DFT results

C<sub>15</sub>H<sub>13</sub>NO<sub>7</sub>S in #2 / r2SCAN+rVV10 shifted to the HSE06 gap / refractive index at 589 nm (at 51° from a): 1.55 / refractive index at 589 nm (at 28° from c): 1.98 / refractive index at 589 nm (at 27° from b): 2.01
LaAl<sub>2</sub>CmO<sub>6</sub> in #44 / r2SCAN shifted to the HSE06 gap / refractive index at 589 nm (along a): 2.07 / refractive index at 589 nm (along b): 2.05 / refractive index at 589 nm (along c): 2.08
NbO2F in Amm2 / r2SCAN shifted to the HSE06 gap / refractive index at 589 nm (along a): 2.12 / refractive index at 589 nm (along b): 2.38 / refractive index at 589 nm (along c): 1.96
C<sub>12</sub>H<sub>15</sub>NO<sub>4</sub>S in #2 / r2SCAN+rVV10 shifted to the HSE06 gap / refractive index at 589 nm (at 22° from c): 1.58 / refractive index at 589 nm (at 27° from a): 1.72 / refractive index at 589 nm (at 48° from b): 1.82
marcasite iron(II) disulfide / r2SCAN shifted to the HSE06 gap / refractive index at 589 nm (along a): 3.94 / refractive index at 589 nm (along b): 3.79 / refractive index at 589 nm (along c): 3.58 [experiment: FeS2 (Pa-3): refractive index = 3.07; FeS2 (pyrite type, Pa-3): refractive index = 2.5 (at 496 nm)]
CsNdNb2O7 in Pmc21 / r2SCAN shifted to the HSE06 gap / refractive index at 589 nm (along a): 2.10 / refractive index at 589 nm (along b): 2.08 / refractive index at 589 nm (along c): 2.05
tellurium trioxide in #12 / r2SCAN+rVV10 shifted to the HSE06 gap / refractive index at 589 nm (perpendicular to the ab plane): 1.85 / refractive index at 589 nm (along a): 1.94 / refractive index at 589 nm (along b): 1.94
YAlSe3 in Cm / r2SCAN+rVV10 shifted to the HSE06 gap / refractive index at 589 nm (at 35° from a): 2.69 / refractive index at 589 nm (at 25° from c): 2.72 / refractive index at 589 nm (along b): 2.80
OsCl<sub>2</sub>F<sub>2</sub> in #65 / r2SCAN+rVV10 shifted to the HSE06 gap / refractive index at 589 nm (along a): 1.99 / refractive index at 589 nm (along b): 2.09 / refractive index at 589 nm (along c): 2.47
CeBS3 in Pna21 / r2SCAN shifted to the HSE06 gap / refractive index at 589 nm (along a): 2.27 / refractive index at 589 nm (along b): 2.34 / refractive index at 589 nm (along c): 2.33
BiLuO<sub>4</sub> in #88 / r2SCAN shifted to the HSE06 gap / refractive index at 589 nm (across c): 2.62 / refractive index at 589 nm (along c): 2.45
PdGeO<sub>4</sub> in #12 / r2SCAN+rVV10 shifted to the HSE06 gap / refractive index at 589 nm (nearly perpendicular to the bc plane): 2.16 / refractive index at 589 nm (along b): 2.64 / refractive index at 589 nm (at 3° from c): 2.77
PbK<sub>2</sub>TeO<sub>6</sub> in #146 / r2SCAN shifted to the HSE06 gap / refractive index at 589 nm (across c): 1.94 / refractive index at 589 nm (along c): 1.83
Ti<sub>3</sub>O<sub>3</sub>N<sub>2</sub> in #63 / r2SCAN shifted to the HSE06 gap / refractive index at 589 nm (along a): 3.03 / refractive index at 589 nm (along b): 2.62 / refractive index at 589 nm (along c): 2.75
AcTlOBr<sub>2</sub> in #129 / r2SCAN+rVV10 shifted to the HSE06 gap / refractive index at 589 nm (across c): 2.14 / refractive index at 589 nm (along c): 2.00
CoLaN<sub>3</sub> in #12 / r2SCAN shifted to the HSE06 gap / refractive index at 589 nm (at 16° from a): 2.90 / refractive index at 589 nm (along b): 2.90 / refractive index at 589 nm (at 29° from c): 4.84
EuIF in P4/nmm / r2SCAN+rVV10 shifted to the HSE06 gap / refractive index at 589 nm (across c): 2.00 / refractive index at 589 nm (along c): 1.92
NaMnSb in P4/nmm / r2SCAN shifted to the HSE06 gap / refractive index at 589 nm (across c): 3.81 / refractive index at 589 nm (along c): 3.61
thulium aluminum borate in #155 / r2SCAN shifted to the HSE06 gap / refractive index at 589 nm (across c): 1.75 / refractive index at 589 nm (along c): 1.68
CuYSe<sub>2</sub> in #156 / r2SCAN shifted to the HSE06 gap / refractive index at 589 nm (across c): 3.15 / refractive index at 589 nm (along c): 3.13
WTl<sub>2</sub>Cl<sub>6</sub> in #139 / r2SCAN+U+rVV10 shifted to the HSE06 gap / refractive index at 589 nm (across c): 2.39 / refractive index at 589 nm (along c): 2.21
potassium chromite in #166 / r2SCAN+U shifted to the HSE06 gap / refractive index at 589 nm (across c): 2.05 / refractive index at 589 nm (along c): 1.92
Rb<sub>5</sub>GeP<sub>3</sub> in #62 / r2SCAN+rVV10 shifted to the HSE06 gap / refractive index at 589 nm (along a): 3.12 / refractive index at 589 nm (along b): 2.25 / refractive index at 589 nm (along c): 3.17
VPS<sub>4</sub> in #12 / r2SCAN+rVV10 shifted to the HSE06 gap / refractive index at 589 nm (at 31° from c): 2.57 / refractive index at 589 nm (along b): 2.91 / refractive index at 589 nm (at 29° from a): 3.21
Ti<sub>4</sub>NaO<sub>8</sub> in #2 / r2SCAN+U shifted to the HSE06 gap / refractive index at 589 nm (at 22° from b): 1.84 / refractive index at 589 nm (at 10° from c): 1.97 / refractive index at 589 nm (nearly perpendicular to the bc plane): 2.24
EuLiO<sub>2</sub> in #62 / r2SCAN shifted to the HSE06 gap / refractive index at 589 nm (along a): 2.01 / refractive index at 589 nm (along b): 2.07 / refractive index at 589 nm (along c): 1.90
NpTm<sub>3</sub>K<sub>3</sub>S<sub>8</sub> in #166 / r2SCAN+rVV10 shifted to the HSE06 gap / refractive index at 589 nm (across c): 2.22 / refractive index at 589 nm (along c): 2.05
Sc4V2O9 in P-3c1 / r2SCAN+U shifted to the HSE06 gap / refractive index at 589 nm (across c): 2.13 / refractive index at 589 nm (along c): 2.07
VK<sub>2</sub>I<sub>5</sub> in #5 / r2SCAN+U+rVV10 shifted to the HSE06 gap / refractive index at 589 nm (perpendicular to the bc plane): 2.00 / refractive index at 589 nm (along b): 2.08 / refractive index at 589 nm (along c): 2.10
LiB2N2H11 in P21/c / r2SCAN+rVV10 shifted to the HSE06 gap / refractive index at 589 nm (along c): 1.57 / refractive index at 589 nm (along b): 1.59 / refractive index at 589 nm (perpendicular to the bc plane): 1.61
Ag<sub>2</sub>KCs<sub>3</sub>F<sub>9</sub> in #164 / r2SCAN shifted to the HSE06 gap / refractive index at 589 nm (across c): 1.34 / refractive index at 589 nm (along c): 4.14
CsFSI in #14 / r2SCAN shifted to the HSE06 gap / refractive index at 589 nm (along b): 1.53 / refractive index at 589 nm (nearly perpendicular to the ab plane): 1.54 / refractive index at 589 nm (at 6° from a): 1.55